First-principles data

DFT (r2SCAN) gives Cd4SnSe5 in I-4 an atomic volume of 30.6 Å3/atom.
rev-vdW-DF2 predicts that trigonal Ge1 Mo1 O2 in P3m1 (on the lattice of MoSnO2) has a D(E) averaged from about 0.2 eV below to about 0.2 eV above E$_F$ of 0.456 states/eV per atom and a mean Fermi speed of 4.574 10⁵ m/s.
DFT (r2SCAN) gives cubic Co1 Ni2 Sn1 in F$\bar{4}$3m a D(E) averaged from about 0.2 eV below to about 0.2 eV above E$_F$ of 0.844 states/eV per atom, a mean Fermi speed of 4.061 10⁵ m/s, a spin polarisation near the Fermi level of -50.43 % and a highest spin moment of any atom of 1.676 Bohr magnetons.
PBEsol0 gives C18H16N2O4 in P-1 (-2% biaxial strain in the (100) plane) a calculated minimum direct energy gap of 4.306 eV.